Formula & Space group & Theory & Result \\
\hline
Rh2Ru & Immm, orthorhombic & MACE-MPA-0 (machine-learned potential) & Voigt–Reuss–Hill shear modulus 174.2 GPa; Hill-averaged Young's modulus 440.6 GPa; Hill-averaged Poisson ratio 0.265; aggregate compressional wave velocity VP 6.724 km/s; shear sound speed (polycrystalline) 3.803 km/s; Debye temperature derived from elastic moduli 521.2 K \\
Sr3SbBr3 & Pm-3m & PET-MAD-S 1.6 (machine-learned potential) & Voigt–Reuss–Hill shear modulus 20.67 GPa; Hill-averaged Young's modulus 50.27 GPa; elastic modulus C11 72.36 GPa; elastic modulus C12 8.05 GPa; elastic modulus C44 15.26 GPa; Hill-averaged Poisson ratio 0.216 \\